Simulation summary

Crystal	Space group	Case	Functional	Remark	Highest zone-center phonon frequency [cm⁻¹]
CoAgCu₂Al₆	#156	-	EAM (force field)	without LO-TO splitting	312
Pb₄SnSeTe₄	#139	-	SevenNet-l3i5 (machine-learned potential)	without LO-TO splitting	126
C₁₃H₁₁Br₂N₂Sb	#8	under an applied pressure of 8 GPa	PBEsol	without LO-TO splitting	3136
Ti₃MoC₃N	#160	-	PBEsol	without LO-TO splitting	710
USi2	Cmmm	-	PET-OMat-S (machine-learned potential)	without LO-TO splitting	343
BaGa₂HfO₆	#123	-	MACE-MPA-0 (machine-learned potential)	without LO-TO splitting	774
SrAg₂AlSe₄	#23	-	PET-OMat-S (machine-learned potential)	without LO-TO splitting	335
FePd₅	#123	-	EAM (force field)	without LO-TO splitting	237
RaSr₂PdO₅	#71	-	PET-MAD-S 1.6 (machine-learned potential)	without LO-TO splitting	604
ZnAlSbSe	#160	-	optPBE-vdW	without LO-TO splitting	332
LuCoPb	#194	-	PET-OMat-S (machine-learned potential)	without LO-TO splitting	175
In₂LaPt	#63	-	HSE06	without LO-TO splitting	162
UCuP₂	#129	-	SevenNet-0 (machine-learned potential)	without LO-TO splitting	288
FeCoNi5	R3m	-	PET-OMat-S (machine-learned potential)	without LO-TO splitting	296
Co₆CuAu	#10	-	EAM (force field)	without LO-TO splitting	289
HoCsSe₂	#166	-	PET-OMat-S (machine-learned potential)	without LO-TO splitting	162